Calculated properties

r²SCAN + T-matrix and Boltzmann transport run on 4H-silicon carbide (space group P6_3mc), interstitial Zn atom (Zn_i), 4H phase, neutral defects at a density of 1×10^20 cm^-3, orientationally averaged (remark: this method missed its lab check) finished: lattice thermal conductivity κL at 200 K = 238 W/m·K, lattice thermal conductivity κL at 400 K = 118 W/m·K, lattice thermal conductivity κL at 600 K = 84.4 W/m·K
r²SCAN + T-matrix and Boltzmann transport run on monoclinic zirconium dioxide (space group P2_1/c), O vacancy, fourfold-coordinated O site, neutral, defect concentration 1×10²⁰ cm⁻³, directionally averaged (remark: this method missed its lab check; the host's anharmonic force constants fit less well than usual; a lower structure may have been missed; this charge state may not be the stable one) finished: lattice thermal conductivity κL at 200 K = 16.1 W/m·K, lattice thermal conductivity κL at 400 K = 7.72 W/m·K, lattice thermal conductivity κL at 600 K = 5.34 W/m·K
r²SCAN + T-matrix and Boltzmann transport run on AlSb (space group F-43m), W on Al's site, charge +1, 2 unpaired electrons, no free-carrier scattering, 1e20 defects/cm³ (remark: this method missed its lab check on dopants that give free carriers; the defect's scattering is probably a little low; leaves out scattering by the defect's spin or reorientation) finished: lattice thermal conductivity κL at 200 K = 29.3 W/m·K, lattice thermal conductivity κL at 400 K = 18.4 W/m·K, lattice thermal conductivity κL at 600 K = 13.5 W/m·K
HSE06 (partly with r²SCAN force constants) + T-matrix and Boltzmann transport run on monoclinic gallium(III) oxide, Nb atom occupying a Ga lattice site (Nb_Ga), octahedrally coordinated Ga site, +1 charge state, 1 unpaired electron, free-carrier scattering excluded, defect density 1×10²⁰ /cm³, average over crystal directions (remark: the same calculation in r2SCAN missed its lab check on dopants that give free carriers; the defect's scattering is probably a little low; leaves out scattering by the defect's spin or reorientation) finished: lattice thermal conductivity κL at 200 K = 24.3 W/m·K, lattice thermal conductivity κL at 400 K = 11.0 W/m·K, lattice thermal conductivity κL at 600 K = 7.28 W/m·K
r²SCAN + T-matrix and Boltzmann transport run on zinc-blende ZnTe, O atom occupying a Te lattice site (O_Te), 1 x 10^20 uncharged defects per cm³, oxygen relaxed away from the ideal site (remark: this method missed its lab check) finished: lattice thermal conductivity κL at 200 K = 10.4 W/m·K, lattice thermal conductivity κL at 400 K = 6.56 W/m·K, lattice thermal conductivity κL at 600 K = 4.75 W/m·K
PBEsol (partly with r²SCAN force constants) + T-matrix and Boltzmann transport run on cubic gallium(III) arsenide, interstitial Au atom (Au_i), +1 charge state, 1 × 10²⁰ defects per cm³, excluding phonon scattering by free carriers (remark: the same calculation in r2SCAN missed its lab check on dopants that give free carriers; the defect's scattering is probably a little low; rough, as an atom is too loosely held to be harmonic) finished: lattice thermal conductivity κL at 200 K = 19.1 W/m·K, lattice thermal conductivity κL at 400 K = 11.7 W/m·K, lattice thermal conductivity κL at 600 K = 8.59 W/m·K